beta-Ga₂O₃ in C2/m, Co_Ga defect, on Ga bonded to 6 O at 2.00 Å on average, magnetization 2 μB per cell at charge 0 and 3 μB per cell at charge -1, not the lowest-energy form at charge 0 by HSE (remark: a lower electronic state was found; the host also self-traps holes; from an extrapolated curve; such barriers missed their lab check, and real ones can be far lower) -> classical hole capture barrier at charge -1 from the configuration coordinate diagram 0.24 eV
InP, Cr_In defect, spin state with total moment 3 μB for defect charge 0 and 4 μB for defect charge -1 by r²SCAN (remark: from an extrapolated curve; such barriers missed their lab check, and real ones can be far lower) -> classical barrier to electron trapping by the defect in charge state 0, from configuration-coordinate curves 0.00 eV, classical hole capture barrier at charge -1 from the configuration coordinate diagram 0.77 eV
rhombohedral LaAlO₃ in R3̄c, Mg_Al defect, spin state with total moment 2 μB for defect charge +1 and 1 μB for defect charge 0 by HSE (remark: the carrier changes its orbital on the way; from an extrapolated curve; such barriers missed their lab check, and real ones can be far lower) -> classical hole capture barrier at charge 0 from the configuration coordinate diagram 0.15 eV, Marcus hole-capture barrier, q = 0 0.17 eV
MgO, Rh_Mg defect, spin state with total moment 1 μB for defect charge 0 and 2 μB for defect charge -1 by HISS (remark: the carrier changes its orbital on the way; such barriers missed their lab check, and real ones can be far lower) -> classical barrier to electron trapping by the defect in charge state 0, from configuration-coordinate curves 0.14 eV, electron capture barrier from Marcus theory (initial charge state 0) 0.17 eV, Marcus hole-capture barrier, q = -1 1.66 eV
alpha-quartz SiO₂ in P3₂21, C_O-Cuᵢ associate, M_tot = 0 μ_B at q = +3, M_tot = 1 μ_B at q = +2, metastable state at q = +2 by HISS (remark: the same atoms are lower as another defect; the pair isn't bound at some charges; an unsure charge correction; one vibration describes it poorly; such barriers missed their lab check, and real ones can be far lower) -> classical hole capture barrier at charge +2 from the configuration coordinate diagram 0.00 eV, Marcus hole-capture barrier, q = +2 0.00 eV
sphalerite (ZnS), Va_S defect, spin state with total moment 1 μB for defect charge +1 and 0 μB for defect charge 0 by HSE (remark: one charge is never the lowest (negative U); one vibration describes it poorly; such barriers missed their lab check, and real ones can be far lower) -> classical barrier to electron trapping by the defect in charge state +1, from configuration-coordinate curves 0.27 eV, electron capture barrier from Marcus theory (initial charge state +1) 0.16 eV, classical hole capture barrier at charge 0 from the configuration coordinate diagram 0.00 eV, Marcus hole-capture barrier, q = 0 0.00 eV
β-Si₃N₄, B_Si-C_N associate, on N bonded to 3 Si at 1.74 Å on average, magnetization 1 μB per cell at charge -1 and 0 μB per cell at charge -2, not the lowest-energy form at charge -1 by HISS (remark: the pair isn't bound at some charges; such barriers missed their lab check, and real ones can be far lower) -> classical barrier to electron trapping by the defect in charge state -1, from configuration-coordinate curves 1.45 eV, electron capture barrier from Marcus theory (initial charge state -1) 1.27 eV, Marcus hole-capture barrier, q = -2 2.49 eV
c-In₂O₃, N_O-Hᵢ associate, M_tot = 1 μ_B at q = +1, M_tot = 0 μ_B at q = 0, metastable state at q = 0 by DD-r²SCAN (remark: one charge is never the lowest (negative U); such barriers missed their lab check, and real ones can be far lower) -> classical barrier to electron trapping by the defect in charge state +1, from configuration-coordinate curves 0.01 eV, electron capture barrier from Marcus theory (initial charge state +1) 0.01 eV
hafnon (HfSiO₄), N_O defect, spin state with total moment 1 μB for defect charge 0 and 0 μB for defect charge -1 by r²SCAN (remark: from an extrapolated curve; such barriers missed their lab check, and real ones can be far lower) -> classical hole capture barrier at charge -1 from the configuration coordinate diagram 0.11 eV
GaN, Fe_Ga-Va_Ga associate, spin state with total moment 5 μB for defect charge -1 and 6 μB for defect charge -2 by HSE (remark: may be a broken-symmetry spin state; the spin is unsure; from an extrapolated curve; such barriers missed their lab check, and real ones can be far lower) -> classical hole capture barrier at charge -2 from the configuration coordinate diagram 1.16 eV
Si, B_Si-Ga_Si associate, spin state with total moment 1 μB for defect charge -1 and 0 μB for defect charge -2 by HISS (remark: the pair isn't bound at some charges; such barriers missed their lab check, and real ones can be far lower) -> classical barrier to electron trapping by the defect in charge state -1, from configuration-coordinate curves 0.12 eV, electron capture barrier from Marcus theory (initial charge state -1) 0.24 eV, Marcus hole-capture barrier, q = -2 0.10 eV
beta-SiC, Hᵢ defect, M_tot = 1 μ_B at q = 0, M_tot = 0 μ_B at q = -1, metastable state at q = 0 by HSE (remark: one charge is never the lowest (negative U); such barriers missed their lab check, and real ones can be far lower) -> classical barrier to electron trapping by the defect in charge state 0, from configuration-coordinate curves 0.32 eV, electron capture barrier from Marcus theory (initial charge state 0) 0.23 eV, classical hole capture barrier at charge -1 from the configuration coordinate diagram 0.14 eV, Marcus hole-capture barrier, q = -1 0.14 eV
AlN, Oᵢ defect, spin state with total moment 0 μB for defect charge 0 and 1 μB for defect charge -1 by HISS (remark: one charge is never the lowest (negative U); the carrier changes its orbital on the way; one vibration describes it poorly; from an extrapolated curve; such barriers missed their lab check, and real ones can be far lower) -> classical barrier to electron trapping by the defect in charge state 0, from configuration-coordinate curves 0.47 eV, electron capture barrier from Marcus theory (initial charge state 0) 0.25 eV, Marcus hole-capture barrier, q = -1 0.01 eV
monoclinic HfO₂ in P2₁/c, Nb_Hf-Si_Hf associate, M_tot = 1 μ_B at q = 0, M_tot = 2 μ_B at q = -1, metastable state at q = 0 by DD-r²SCAN (remark: from an extrapolated curve; such barriers missed their lab check, and real ones can be far lower) -> classical barrier to electron trapping by the defect in charge state 0, from configuration-coordinate curves 0.27 eV
sapphire (Al₂O₃), As_Al defect, spin state with total moment 1 μB for defect charge +1 and 0 μB for defect charge 0 by HSE (remark: one charge is never the lowest (negative U); such barriers missed their lab check, and real ones can be far lower) -> classical barrier to electron trapping by the defect in charge state +1, from configuration-coordinate curves 1.33 eV, electron capture barrier from Marcus theory (initial charge state +1) 1.66 eV, classical hole capture barrier at charge 0 from the configuration coordinate diagram 0.98 eV, Marcus hole-capture barrier, q = 0 0.62 eV
cubic Y2O3 in Ia-3, Co on Y's site, on the Y site with 6 O neighbours at a mean 2.28 Å, net spin 4 μB at charge 0 and 3 μB at charge -1 by DD-r²SCAN (remark: a real capture probably passes through an excited state; such barriers missed their lab check, and real ones can be far lower) -> classical barrier to electron trapping by the defect in charge state 0, from configuration-coordinate curves 1.74 eV, electron capture barrier from Marcus theory (initial charge state 0) 1.63 eV
orthorhombic Si₂N₂O in Cmc2₁, F_O defect, M_tot = 1 μ_B at q = 0, M_tot = 0 μ_B at q = -1, metastable state at q = -1 by HSE (remark: one charge is never the lowest (negative U); from an extrapolated curve; such barriers missed their lab check, and real ones can be far lower) -> classical hole capture barrier at charge -1 from the configuration coordinate diagram 2.29 eV
wurtzite ZnO in P63mc, Ga on Zn's site next to a vacancy of Zn, net spin 1 μB at charge 0 and 0 μB at charge -1 by HSE (remark: from an extrapolated curve; such barriers missed their lab check, and real ones can be far lower) -> classical hole capture barrier at charge -1 from the configuration coordinate diagram 0.05 eV
hexagonal La2O3 in P-3m1, Cr on La's site, net spin 1 μB at charge +2 and 2 μB at charge +1 by DD-r²SCAN (remark: the host also self-traps holes; from an extrapolated curve; such barriers missed their lab check, and real ones can be far lower) -> classical hole capture barrier at charge +1 from the configuration coordinate diagram 0.02 eV
AlAs, Al_As defect, spin state with total moment 1 μB for defect charge -1 and 0 μB for defect charge -2 by HSE (remark: the carrier changes its orbital on the way; such barriers missed their lab check, and real ones can be far lower) -> classical barrier to electron trapping by the defect in charge state -1, from configuration-coordinate curves 0.04 eV, electron capture barrier from Marcus theory (initial charge state -1) 0.04 eV, Marcus hole-capture barrier, q = -2 1.59 eV
BN in F-43m, interstitial B, net spin 1 μB at charge 0 and 0 μB at charge -1 by HISS (remark: such barriers missed their lab check, and real ones can be far lower) -> classical barrier to electron trapping by the defect in charge state 0, from configuration-coordinate curves 0.73 eV, electron capture barrier from Marcus theory (initial charge state 0) 0.68 eV
baddeleyite (ZrO₂), Sb_Zr defect, spin state with total moment 1 μB for defect charge 0 and 0 μB for defect charge -1 by HSE (remark: one charge is never the lowest (negative U); such barriers missed their lab check, and real ones can be far lower) -> classical barrier to electron trapping by the defect in charge state 0, from configuration-coordinate curves 0.43 eV, electron capture barrier from Marcus theory (initial charge state 0) 0.40 eV
monoclinic InGaZnO₄ in P2/m, Li_Zn-Va_In associate, ordered cation arrangement, at the In site with 6 O nearest neighbours, mean distance 2.19 Å, net magnetization 1 μB in charge state -1 and 2 μB in charge state -2, metastable structure in charge state -1 by DD-r²SCAN (remark: may be a broken-symmetry spin state; one charge is never the lowest (negative U); the carrier's state changes on the way, so the curve is extrapolated; the carrier changes its orbital on the way; from an extrapolated curve; such barriers missed their lab check, and real ones can be far lower) -> classical barrier to electron trapping by the defect in charge state -1, from configuration-coordinate curves 0.24 eV
GaAs, Bi_Ga defect, spin state with total moment 1 μB for defect charge +1 and 0 μB for defect charge 0 by HISS (remark: such barriers missed their lab check, and real ones can be far lower) -> classical barrier to electron trapping by the defect in charge state +1, from configuration-coordinate curves 0.81 eV, electron capture barrier from Marcus theory (initial charge state +1) 0.86 eV, classical hole capture barrier at charge 0 from the configuration coordinate diagram 2.11 eV, Marcus hole-capture barrier, q = 0 1.61 eV
zinc-blende ZnSe in F-43m, Cu on Zn's site, net spin 1 μB at charge 0 and 0 μB at charge -1 by r²SCAN (remark: such barriers missed their lab check, and real ones can be far lower) -> classical barrier to electron trapping by the defect in charge state 0, from configuration-coordinate curves 2.01 eV, Marcus hole-capture barrier, q = -1 0.23 eV
C in Fd-3m, Li on C's site, net spin 2 μB at charge +1 and 3 μB at charge 0 by r²SCAN (remark: the spin is unsure; such barriers missed their lab check, and real ones can be far lower) -> classical hole capture barrier at charge 0 from the configuration coordinate diagram 0.36 eV, Marcus hole-capture barrier, q = 0 0.05 eV
HfZrO₄ in Pc, Oᵢ defect, M_tot = 0 μ_B at q = +2, M_tot = 1 μ_B at q = +1, metastable state at q = +2 by HISS (remark: a lower electronic state was found; one charge is never the lowest (negative U); one vibration describes it poorly; from an extrapolated curve; such barriers missed their lab check, and real ones can be far lower) -> classical barrier to electron trapping by the defect in charge state +2, from configuration-coordinate curves 0.06 eV
anatase (TiO₂), N_O defect, M_tot = 1 μ_B at q = +2, M_tot = 0 μ_B at q = +1, metastable state at q = +2 by r²SCAN (remark: one charge is never the lowest (negative U); such barriers missed their lab check, and real ones can be far lower) -> classical barrier to electron trapping by the defect in charge state +2, from configuration-coordinate curves 0.01 eV, electron capture barrier from Marcus theory (initial charge state +2) 0.01 eV